scalar-relativistic PBE0 gives the Ga + Lu system (two neutral atoms in free space) (b = 0 trajectory on the lowest electronic state found, as a function of relative translational energy) (remark: not checked against measurements) a r_min at 1000 eV of 0.655 angstrom and a r_min at 3000 eV of 0.4789 angstrom.

r²SCAN+rVV10 predicts that the NF3 adsorption complex on clean Rh(111) (not dissociated, surface concentration 1.01E14 cm-2) (remark: at best metastable, as a reacted form is lower in r2SCAN+rVV10) has a deformation energy of the surface of 0.14 eV, a distortion energy of the adsorbate, E_dist,ads of 0.05 eV, an interaction energy of the deformed adsorbate and surface of -0.80 eV, an E_ads,nl (nonlocal dispersion part of the adsorption energy) of -0.27 eV, a zero-point energy change upon adsorption (ΔZPE) of -0.01 eV and a maximum adsorbate vibrational wavenumber (harmonic approximation) of 750 cm-1.